Simulation summary

Compound, Space group, Case, Method, Remark, Result
α-quartz SiO2, -, "defect pair of the Li interstitial and C incorporated on the O sublattice (Li(i)–C(O)), charge -1, atom: O with 1 Si at 1.55 Å and 1 Li at 1.76 Å, 1.8 Å from the defect", PBEsol ΔSCF on r2SCAN geometries, such values missed their lab check, O 1s core-electron binding energy shift (ΔCEBE) relative to the pristine lattice -3.82 eV
a-In–Ga–Zn–O with cation ratio In:Ga:Zn = 2:1:1, -, "O atom (neighbours Ga at 1.91 Å (which has 5 O), Ga at 2.02 Å (4 O), In at 2.12 Å (6 O), In at 2.43 Å (7 O); 2.51 Å from the defect) at an O vacancy with one H 2.1 Å away (charge -1; as H on metal; the missing O was bonded to 2 Ga and 1 Zn; the metals nearest to the vacant site are Ga at 1.6 Å, Zn at 1.9 Å, Ga at 1.9 Å, Ga at 2.7 Å and Zn at 3.4 Å)", r2SCAN ΔSCF, "not checked against measurements; a learned potential made the glass; it may ionize in a larger cell; metals trap two of the electrons, and in HSE06 such forms are almost never as stable as charge +1; without the cell's charged background, about 0.2 eV higher per unit of positive charge", O 1s XPS binding energy shift vs. the mean over O atoms in the defect-free film 0.08 eV
bixbyite In2O3, Ia-3, "Al on In's site next to W on In's site, charge +3, on the In site with 6 O at 2.13 to 2.23 Å, atom: O with 1 Al at 2.00 Å, 1 W at 2.09 Å, 2 In at 2.33 to 2.40 Å and 1 O at 2.55 Å, 2.0 Å from the defect", PBEsol ΔSCF on r2SCAN geometries, such values missed their lab check, O 1s core-electron binding energy shift (ΔCEBE) relative to the pristine lattice 1.26 eV
(0001)-oriented hexagonal La2O3 with a hydroxylated surface carrying 10.0 OH sites per nm², -, "O atom (bonded to H and C, and to La of the surface; donating an H bond to O) of intact adsorbed HCOOH, coverage 0.83 × 10¹⁴ cm⁻²", HSE06 ΔSCF on r2SCAN+rVV10 geometries, "not checked against measurements; one of several forms of this termination; the surface is metastable, as it has a lower form; at best metastable, as a reacted form is lower; a bond of the surface opens; a little less sure, as it converged slowly", O 1s core-level shift (CLS) from the O with H and C as bonded neighbors in an isolated HCOOH molecule -4.76 eV
amorphous In-Ga-Zn oxide (In:Ga:Zn = 5:1:3), -, "O atom (of a hydroxyl; neighbours In at 2.20 Å (which has 5 O), In at 2.21 Å (6 O), Zn at 2.38 Å (5 O); H at 0.965 Å; 0.97 Å from the defect) at interstitial H (charge -1; as a hydroxyl; nearest metals Zn at 2.6 Å, Zn at 2.6 Å, In at 2.6 Å, In at 2.6 Å and Ga at 2.7 Å)", r2SCAN ΔSCF, "a learned potential made the glass; metals trap two of the electrons, and in HSE06 such forms are almost never as stable as charge +1; includes a lasting rearrangement of the glass; without the cell's charged background, about 0.2 eV higher per unit of positive charge", O 1s XPS binding energy shift vs. the mean over O atoms in the defect-free film 1.23 eV
pristine aluminum (111) substrate, -, "O atom (in C5H7O2; bonded to C, and to Al of the surface; one of 2 alike) of the adsorbed product of the step Cu(acac)2 → Cu(acac)* + acac*, coverage 0.91 × 10¹⁴ cm⁻²", r2SCAN ΔSCF on r2SCAN+rVV10 geometries, not checked against measurements; the product may have lower forms, "O 1s BE shift from O with 2 bonded H neighbors in H2O vapor (WF of the adsorbate-free surface added) -4.04 eV; initial-state O 1s binding energy shift (vs. O bound to 2 H in gaseous H2O, work function of the adsorbate-free surface added) 0.94 eV; final-state (FS) term of the O 1s CLS (ref. O bound to 2 H in H2O gas, adsorbate-free surface WF added) -4.98 eV"
a-In–Ga–Zn–O with cation ratio In:Ga:Zn = 3:1:2, -, "O atom (neighbours In at 2.06 Å (which has 6 O), Zn at 2.12 Å (5 O), Zn at 2.17 Å (5 O), In at 2.19 Å (4 O); H at 2.17 Å; 2.17 Å from the defect) at an O vacancy with one H 2.3 Å away (charge -1; as H on metal; the missing O was bonded to 3 In and 1 Ga; the metals nearest to the vacant site are Ga at 1.8 Å, In at 2.1 Å, In at 2.3 Å, In at 2.7 Å and Zn at 3.0 Å)", LAK ΔSCF on r2SCAN geometries, "not checked against measurements; a learned potential made the glass; the structure isn't a minimum in HSE06; it may ionize in a larger cell; metals trap two of the electrons, and in HSE06 such forms are almost never as stable as charge +1; without the cell's charged background, about 0.2 eV higher per unit of positive charge", O 1s XPS binding energy shift vs. the mean over O atoms in the defect-free film -1.03 eV
non-crystalline HfO2 layer over a non-crystalline Al2O3 underlayer, -, O atom (bonded to 1 H at 0.98 Å and 2 Hf at 2.17 to 2.26 Å; bonded to the added H; 2.1 Å into the amorphous HfO2 from the interface) at interstitial H (charge +1; 1.9 Å into the amorphous HfO2 from the interface) in a stack, r2SCAN ΔSCF on HSE06 geometries, atoms' shifts narrowly missed their lab check; one small model of the interface; includes a wider rearrangement of the stack, O 1s core-level shift with respect to the mean binding energy in the interior of a-HfO2 without the defect 1.71 eV
H-terminated Si(100)-(2×1) (one H per dimer atom), -, "O atom (in C2HCoO2; bonded to C; one of 2 alike) of the adsorbed product of the step Si-H* + CoCp(CO)2 → Si-Co(CO)2* + CpH, coverage 0.85 × 10¹⁴ cm⁻²", r2SCAN ΔSCF on r2SCAN+rVV10 geometries, not checked against measurements; the product may have lower forms, core-level O 1s binding-energy shift (relative to O bonded to C in gaseous CoCp(CO)2) -1.79 eV; initial-state part of the O 1s shift (relative to O bonded to C in gaseous CoCp(CO)2) 0.01 eV; final-state (screening) part of the O 1s shift (relative to O bonded to C in gaseous CoCp(CO)2) -1.80 eV
amorphous ZrO2 on amorphous Al2O3, -, O atom (bonded to 3 Zr at 2.06 to 2.29 Å; 3.2 Å from the defect's centre; 5.8 Å into the amorphous ZrO2 from the other interface) at an O vacancy (charge +1; spin moment 1 μB; 5.7 Å into the amorphous ZrO2 from the interface) in a stack, r2SCAN ΔSCF on HSE06 geometries, atoms' shifts narrowly missed their lab check; one small model of the interface; the mean of any spin-split line, O 1s core-level shift with respect to the mean binding energy in the interior of a-ZrO2 without the defect -0.04 eV
clean (0001)-oriented α-Al2O3 surface, -, "O atom (bonded to C; one of 3 alike) of intact adsorbed dicobalt hexacarbonyl tert-butylacetylene, coverage 0.73 × 10¹⁴ cm⁻²", PBEsol ΔSCF on r2SCAN+rVV10 geometries, "not checked against measurements; a bond of the surface opens; less sure, as electrons probably drifted into a level that the hole pulls down", core-level O 1s binding-energy shift (relative to O bonded to C in gaseous CCTBA) -0.16 eV
amorphous HfO2 on amorphous InGaZn4O7, -, O atom (bonded to 3 Hf at 2.00 to 2.77 Å and 1 Zn at 2.07 Å; 2.3 Å from the defect's centre; 3.6 Å into the amorphous HfO2 from the interface) at an O vacancy (charge 0; 3.1 Å into the amorphous HfO2 from the interface) in a stack, HSE06 ΔSCF, atoms' shifts narrowly missed their lab check; one small model of the interface; includes a wider rearrangement of the stack, O 1s core-level shift (CLS) referenced to the same atom in the defect-free cell -0.46 eV
amorphous Al2O3 film with Mo(110) top and bottom electrodes and 6.2 × 10¹⁴ cm⁻² of extra oxygen, -, O atom (bonded to 1 B at 1.37 Å and 1 Al at 1.77 Å with an angle of 119°; bonded to the added B; 2.5 Å into the amorphous Al2O3 from the electrode's outer plane) at interstitial B (1.2 Å outside the electrode's outer plane) in a stack, PBEsol ΔSCF on r2SCAN geometries, "atoms' shifts narrowly missed their lab check; one small model of the interface; the stack has a lower, rebuilt form; includes a wider rearrangement of the stack; atoms move off their sites", "O 1s core-level shift (CLS) referenced to the same atom in the defect-free cell 0.50 eV; O 1s ΔBE, initial-state part (with defect minus without, same atom) -0.39 eV; O 1s ΔBE, final-state part (with defect minus without, same atom) 0.89 eV"
non-crystalline HfO2 layer over a non-crystalline In2O3 underlayer, -, O atom (bonded to 1 S at 1.51 Å and 2 Hf at 2.27 to 2.35 Å; bonded to the added S; 1.5 Å into the amorphous HfO2 from the interface) at an O vacancy with added S (charge +6; 2.2 Å into the amorphous HfO2 from the interface) in a stack, PBEsol ΔSCF on HSE06 geometries, atoms' shifts narrowly missed their lab check; one small model of the interface; includes a wider rearrangement of the stack; includes this model's interface dipole, "O 1s core-level shift with respect to the mean binding energy in the interior of a-In2O3 without the defect 3.21 eV; O 1s binding energy shift due to initial-state effects, relative to the line averaged over the interior of the amorphous In2O3 before the defect is introduced 2.29 eV; screening contribution to the O 1s binding-energy shift with respect to the average inside the a-In2O3 without the defect 0.92 eV"
a-GaZnO (Ga:Zn = 2:1), -, "O atom (neighbours Ga at 1.87 Å (which has 4 O), Ga at 1.93 Å (5 O), Zn at 1.94 Å (4 O); 2.36 Å from the defect) at interstitial H (charge -1; as H on metal; nearest metals Ga at 1.5 Å, Zn at 2.2 Å, Ga at 2.7 Å, Ga at 3.2 Å and Zn at 3.7 Å)", r2SCAN ΔSCF, "not checked against measurements; a learned potential made the glass; usually not the lowest form at this charge; without the cell's charged background, about 0.2 eV higher per unit of positive charge", O 1s XPS binding energy shift vs. the mean over O atoms in the defect-free film -0.50 eV
"hydroxylated monoclinic HfO2(-111), with 2.3 terminal OH and 2.3 bridging OH per nm²", -, "O atom (in C8H10O2Ru; bonded to C, and to Hf of the surface) of the adsorbed product of the step Ru(dmbd)(CO)3 → Ru(dmbd)(CO)2* + CO (dmbd = 2,3-dimethylbutadiene), coverage 0.76 per nm²", PBEsol ΔSCF on r2SCAN+rVV10 geometries, not checked against measurements; the product may have lower forms, core-level O 1s binding-energy shift (relative to O bonded to C in gaseous Ru(dmbd)(CO)3) -1.23 eV